Simulation summary

| Compound | Symmetry | Case | Functional | Remark | Result |
|---|---|---|---|---|---|
| zinc-blende BP | F-43m | As on B's site, charge +1, 1 unpaired electron, no free-carrier scattering, 1e20 defects/cm³ | HSE06 (partly with r2SCAN force constants) + T-matrix and Boltzmann transport | the same calculation in r2SCAN missed its lab check on dopants that give free carriers; leaves out scattering by the defect's spin or reorientation; from a small supercell, whose images affect the defect strongly | mean phonon-defect scattering rate from the force-constant change alone (1.5 THz) 0.099 ns⁻¹; mean phonon-defect scattering rate from the force-constant change alone (2 THz) 0.34 ns⁻¹; mean phonon-defect scattering rate from the force-constant change alone (3 THz) 2.2 ns⁻¹; mean phonon-defect scattering rate from the force-constant change alone (4 THz) 13 ns⁻¹; mean phonon-defect scattering rate from the force-constant change alone (6 THz) 210 ns⁻¹; mean phonon-defect scattering rate from the force-constant change alone (8 THz) 110 ns⁻¹ |
| amorphous HfO2 with 6.7 OH per nm² | - | (cyclopentadienyl)tris(dimethylamido)hafnium adsorbed on a full inhibitor layer of acetylacetone (enol) (bound by Hacac + OH* → C5H7O2* + H2O; 3.3 per nm²), less one molecule per cell,, 1.19 nm² cell | transition-state theory on optB88-vdW//r2SCAN+rVV10 | not checked against measurements; one patch of a glass that a learned potential made; with estimated vibrations | log10 of the rate constant of molecular desorption in s⁻¹ (150 °C) 8.8; log10 of the rate constant of molecular desorption in s⁻¹ (250 °C) 10.8; log10 of the rate constant of molecular desorption in s⁻¹ (350 °C) 12.1 |
| [La(C$_6$H$_5$O$_7$)(H$_2$O)$_6$] species in an aqueous medium | - | tricapped trigonal prismatic, singlet, ligand bound by 3 carboxyl O, protonated at alcohol O; ligand, in any protonation state: citrate | B3LYP-D4/C-PCM with no outer waters | - | O-H bond length of the most positive H 0.970 Å; zero-point energy 684.3 kJ/mol; coordination number of La 9 |
| SiO2 on Si3N4 (model 2) | - | N atom (bonded to 3 Si at 1.71 to 1.73 Å; 1.7 Å from the defect's centre; 6.2 Å into the amorphous Si3N4 from the interface) at a Si dangling bond (backed by three N) (charge -1; 5.4 Å into the amorphous Si3N4 from the interface) in a stack | PBEsol ΔSCF on HSE06 geometries | atoms' shifts narrowly missed their lab check; one small model of the interface; the defect has rebonded away from its first site; not converged with the cell's size | core-level N 1s binding-energy shift (relative to the mean line inside the amorphous Si3N4 without the defect) -0.57 eV; initial-state part of the N 1s shift (relative to the mean line inside the amorphous Si3N4 without the defect) -0.63 eV |
| a-InGaZnO$_4$ model prepared by cooling at 3 K/ps | - | O atom (bonded to 1 In and 2 Ga; to 1 In, 2 Ga and 1 Zn without the defect; 3.84 Å from the defect) at interstitial H (charge -1; as a hydroxyl; nearest metals Ga at 2.4 Å, In at 2.6 Å, Ga at 2.7 Å, Ga at 2.9 Å and Zn at 3.1 Å) | DFT-r2SCAN | such values missed their lab check; a learned potential made the glass; metals trap two of the electrons, and in HSE06 such forms are almost never as stable as charge +1; the sign means little, as η is near 1 | quadrupole coupling C_Q of ¹⁷O 4.85 MHz; field-gradient asymmetry η 0.97 |
| the gas-phase ion-pair formation e⁻ + BMe2(PH3) → BMe(PH3)⁺ (rearranged) + CH3⁻ + e⁻ | - | - | CCSD(T)//ωB97X-D3(BJ) | not checked against measurements; a structure keeps a stray imaginary mode | thermochemical threshold energy at 0 K 9.60 eV |
| amorphous Si3N4 | - | reaction Si-N + H2S → Si-SH + H-N of one molecule with one Si-N bond, at one 1.78 Å bond picked for a low transition state, with the attacked Si bonded to 4 N, and the leaving N to 3 Si at angles of 108° and 112° to the bond, before the molecule comes | r2SCAN+rVV10 | a learned potential made the glass | Bader charge of the attacked Si 3.08 e; Bader charge of the leaving N -2.28 e |
| clean Mo(110) surface | - | reaction HfCl4 → HfCl3* + Cl* at a full inhibitor layer of pyridine (bound by pyridine → C5H4N* + ½ H2; 4.6 per nm²), less one molecule per cell,, simulation cell cross-section 1.54 nm² | r2SCAN+rVV10 | an unconfirmed saddle; the inhibitors move aside, over an unknown barrier | reacting Hf-Cl distance at the transition state 3.57 Å; reacting Cl-Mo distance at the transition state 2.61 Å |